First-principles data

MoAgCl6 (space group #148), +2% uniaxial deformation along [1-100], cell otherwise fixed
functional: PBEsol
magnetic moment: 0.1 Bohr magnetons per atom

CdFe2O4 (space group Imma), on the lattice of MgFe2O4
functional: vdW-DF-cx
magnetic moment: 0.0 Bohr magnetons per atom

CsIrF6 (space group R-3m), +1.5% uniaxial strain along [0001]
functional: SCAN
magnetic moment: 0.2 Bohr magnetons per atom

EuIn2 (space group Imma)
functional: PBEsol+U
magnetic moment: 2.4 Bohr magnetons per atom

cubic perovskite TlNiF3, (110) in-plane biaxial strain of -1%
functional: r2SCAN
magnetic moment: 0.0 Bohr magnetons per atom
experiment: unstrained TlNiF3 (6H, P63/mmc): saturation moment per atom 0.084 μB (77 K)

ErIrSi3 (space group I4mm), +1.6% uniaxial strain along [001], other dimensions held
functional: MGGAC
magnetic moment: 0.5 Bohr magnetons per atom

CoRh (space group #62)
functional: PBEsol
magnetic moment: 1.0 Bohr magnetons per atom

Pb4Fe3O8Br (space group #123), at 3 GPa
functional: r2SCAN
magnetic moment: 0.9 Bohr magnetons per atom

NiZrGeAs (space group P4/nmm), +2.25% shear strain between [110] and [001]
functional: LDA
magnetic moment: 0.0 Bohr magnetons per atom

V2InO6 (space group #12), (001)-plane biaxial strain: +2.25%, cell clamped out of plane
functional: HSE06
magnetic moment: 0.1 Bohr magnetons per atom

UOsGa5 (space group #123)
functional: LDA
magnetic moment: 0.0 Bohr magnetons per atom

CoIr2In3 (space group #164)
functional: PBEsol+SOC
magnetic moment: 0.1 Bohr magnetons per atom

UPd2Al3 (space group P6/mmm)
functional: PBEsol
remark: not the ground state
magnetic moment: 0.4 Bohr magnetons per atom

MoMnIrGe (space group #216), +1% axial strain in the [001] direction
functional: PBEsol
remark: doubtful
magnetic moment: 0.5 Bohr magnetons per atom

Fe4Se5 (space group #63)
functional: HSE06
remark: not the ground state; doubtful: the result may owe much to the strain of another method's geometry
magnetic moment: 0.9 Bohr magnetons per atom

MnNiSn (space group Cmcm)
functional: r2SCAN
magnetic moment: 1.3 Bohr magnetons per atom

Mn3NbZn8 (space group #156), at 10 GPa
functional: SOGGA
magnetic moment: 0.6 Bohr magnetons per atom

RbCr5S8 (space group #12), (001) in-plane biaxial strain of +0.5%
functional: HSE06
magnetic moment: 1.1 Bohr magnetons per atom

Co3FePdNi3 (space group #99)
functional: HSE06
magnetic moment: 1.5 Bohr magnetons per atom

Co2Pt (space group #164)
functional: PBEsol
magnetic moment: 1.2 Bohr magnetons per atom

TaFeTe2 (space group #156), ferromagnetic alignment
functional: HSEsol
magnetic moment: 0.2 Bohr magnetons per atom

Ba3Mn2O3S4 (space group #173), fixed Ba3V2O3S4 cell
functional: HSEsol
magnetic moment: 0.5 Bohr magnetons per atom

L10 NiFe, under +2.25% shear between [001] and [100]
functional: PBEsol+SOC
magnetic moment: 1.6 Bohr magnetons per atom
experiment: unstrained Fe0.5Ni0.5 (alloy, Fm-3m): saturation moment per atom 1.56 μB (single crystal, 300 K, disordered, volume magnetization)

MnCu4Hg5 (space group #123), (001) in-plane biaxial strain of -2.4%
functional: r2SCAN
magnetic moment: 0.4 Bohr magnetons per atom

CoPt7 (space group #139)
functional: PBEsol
magnetic moment: 0.4 Bohr magnetons per atom

Mn2Ir2Co2GaSi (space group P-4m2)
functional: r2SCAN
magnetic moment: 1.1 Bohr magnetons per atom

CrPt3 (space group #194), ferromagnetic alignment
functional: PBEsol
magnetic moment: 0.6 Bohr magnetons per atom
experiment: CrPt3 (Cu3Au type, Pm-3m): saturation moment per atom 0.545 μB (0 K, ordered state)

CoPtAg2Al4 (space group P4mm)
functional: LDA
magnetic moment: 0.1 Bohr magnetons per atom

Fe4PtPd (space group #216), UUDD spin arrangement
functional: PBEsol
magnetic moment: 0.0 Bohr magnetons per atom

PuPt (space group #221)
functional: PBEsol+SOC
magnetic moment: 2.5 Bohr magnetons per atom
experiment: PuPt (CrB type, Cmcm): saturation moment per atom 0.1 μB (approximate, magnetization)

TiRhCoTl (space group I-4m2), on the lattice of TiRhCoCd
functional: revTPSS
magnetic moment: 0.3 Bohr magnetons per atom

W5Co (space group #65), -2.25% uniaxial deformation along [100], cell otherwise fixed
functional: BEEF-vdW
magnetic moment: 0.3 Bohr magnetons per atom